We ran Boltzmann equation in the hybrid HSE06 on CuBC4N4 (copper(I) tetracyanoborate) [P-43m, no. 215] and found that its average phonon linewidth as a percentage of frequency at 300 K from a BTE calculation at the HSE06 level is 9.33 %.

We ran r2SCAN+rVV10 on the Zn6Rh(111) surface [Cmmm, no. 65] and found that its work function is 4.2 eV.

We ran G₀W₀@r2SCAN on MgB4 (magnesium tetraboride) [Pnma, no. 62] and found that its theoretical lowest direct QP bandgap (G0W0, before subtracting the exciton binding energy) is 1.20 eV.

We ran r2SCAN+U on MgNi4O8 [R-3m] and found that its frequency of the lowest-lying optic mode at the zone centre is 182 cm-1.

We ran r2SCAN meta-GGA on Ca2AsI [R-3m, no. 166] and found that its shear modulus is 22 GPa and its Young's modulus is 53 GPa.

We ran HSEsol on Bi3AgO6 [P2/m, no. 10] and found that its total magnetic moment per atom is 0.0 μB per atom.

We ran r2SCAN+rVV10 on the (110) facet of lead-tin yellow type I (Pb2SnO4) [P42/mbc, no. 135] and found that its surface energy σ is 0.5 J m-2.

We ran r2SCAN meta-GGA on the Y2SrF8(001) surface [C2/m, no. 12] and found that its IP is 8.5 eV.